According to r²SCAN+rVV10, a sheet of WMoS4 (C2/m) (2 layers) has an electron affinity of 4.2 eV.